Simulation summary

According to r2SCAN, Ba4PbSeI2 (P2/m) ((001) in-plane biaxial strain of -3%) has an energy relative to the unstrained cell of 10.76 meV/atom and a mean in-plane stress, positive in tension of -1.234 GPa.
At the r2SCAN level, Y3AgO (P4/mbm) shows a density of states within about 0.2 eV of the Fermi level of 0.657 states/eV per atom.